Computed values

Compound; Space group; System; Method; Remark; Cleavage energy [J/m2]
MoSe₄W; Pmmn; 2D sheet, 1-layer slab; r²SCAN+D3(BJ); -; 0.45
Ni₂SeTe; R3m; 2D sheet, 1-layer slab; PBE+D3(BJ); -; 0.84
In₂SSe; P3m1; 2D sheet, 1-layer slab; PBE+D3(BJ); -; 0.30
NbSe₂; P6₃/mmc; 2D sheet, thickness of 2 layers; optB88-vdW; -; 0.47
B₂InN₃; R3̄c; 2D sheet, thickness of 2 layers; rev-vdW-DF2; -; 0.42
WSeTe; P63mc; sheet, 1 layer; PET-OMAD-S+D3(BJ) (machine-learned potential); -; 1.02
GaS; P6̄m2; 2D sheet, thickness of 4 layers; PBE+D3(BJ); -; 0.31
Br₄CaCd; P2/m; 2D sheet, thickness of 2 layers; PET-OMat-S+D3(BJ) (machine-learned potential); -; 0.20
BiSSbTe₂; R3m; 2D sheet, 1-layer slab; PBE+D3(BJ); -; 0.47
GaInSeTe; P3m1; 2D sheet, thickness of 4 layers; DFT-LDA; -; 0.16
ZnPS3; C2/m; sheet, 2 layers; PBE+D3(BJ); -; 0.33
BAs; P3m1; sheet, 4 layers; rev-vdW-DF2; -; 0.34
InScSe₃; P3m1; 2D sheet, 1-layer slab; PET-OMat-S+D3(BJ) (machine-learned potential); -; 0.45
3R-S₂W; R3m; 2D sheet, thickness of 3 layers; PBE+D3(BJ); -; 0.58
AsIIr; P3m1; 2D sheet, thickness of 3 layers; optB88-vdW; -; 0.59
GeSe₆Sn₂; P3̄1m; 2D sheet, thickness of 2 layers; r²SCAN+rVV10; -; 0.28
S₅Se₃Sn₄; Cm; 2D sheet, thickness of 2 layers; MACE-MPA-0+D3(BJ) (machine-learned potential); -; 0.36
Ga2TeSe; R3m; sheet, 4 layers; PET-OMat-S+D3(BJ) (machine-learned potential); -; 0.30
BN; P6̄m2; 2D sheet, thickness of 4 layers; r²SCAN; doubtful: it includes the strain energy of another functional's geometry; 0.10
PtNiSe2; R3m; sheet, 1 layer; PBE+D3(BJ); -; 0.90
orthorhombic GeSe; -; 2D sheet, 1-layer slab; rev-vdW-DF2; -; 0.48
GaInO₂; R3m; 2D sheet, 1-layer slab; PET-MAD-S 1.6+D3(BJ) (machine-learned potential); -; 0.59
ClCrO; Pmmn; 2D sheet, 1-layer slab; rVV10; -; 0.29
MoSeTe; R3m; 2D sheet, thickness of 4 layers; PBE+D3(BJ); -; 0.69
AsBiSeTe₂; R3m; 2D sheet, 1-layer slab; PET-OMAD-S+D3(BJ) (machine-learned potential); -; 0.76
β-TeO2; Pbca; sheet, 2 layers; PBE+D3(BJ); -; 0.55
β-ClNZr; -; 2D sheet, thickness of 2 layers; PET-OMAD-S+D3(BJ) (machine-learned potential); -; 0.46
Sn4S7Se; Cm; sheet, 1 layer; PBE+D3(BJ); -; 0.33
CeLaTe₆; Amm2; 2D sheet, 1-layer slab; PBE+D3(BJ); doubtful; 0.53
beta-OPb; Pbcm; 2D sheet, thickness of 3 layers; PBE+D3(BJ); -; 0.41
rhombohedral Bi₂Se₃; -; 2D sheet, thickness of 2 layers; SevenNet-l3i5+D3(BJ) (machine-learned potential); -; 0.39
MoTe₄W; Pmn2₁; 2D sheet, thickness of 4 layers; DFT-LDA; doubtful: it includes the strain energy of another functional's geometry; 0.24